HSE06 run on ordered Hf1.5Ti1.5In (C222) finished: energy of formation = -0.13 eV/atom
PBEsol run on RbHg4P2Bi (R-3m) finished: volume = 28.0 Å³/atom
PBEsol run on MgY3C (Pm-3m), +1% uniaxial strain along [110] (remark: without LO-TO splitting) finished: top optical phonon = 270 cm-1
optB88-vdW run on Ag5Cu (P4/mmm) finished: density of states within about 0.2 eV of the Fermi level = 0.286 states/eV per atom
PBEsol run on SrAu2Al (R-3m), fixed SrPt2Al cell finished: phonon-limited resistivity at 300 K = 12.1 μΩ cm
HSE06@PBE run on RbAuSe (Cmcm), on the lattice of CsAuSe finished: computed band gap = 2.56 eV
PET-OMAD-S (machine-learned potential) run on YVN2 (R-3m) finished: lowest optical phonon at the zone centre (negative if imaginary) = 158.2 cm⁻¹
r2SCAN run on HfO2 (C2/m) finished: energy of formation = -3.68 eV/atom; vs experiment: HfO2 (monoclinic, P21/c): formation enthalpy -1144.7 kJ/mol (298 K)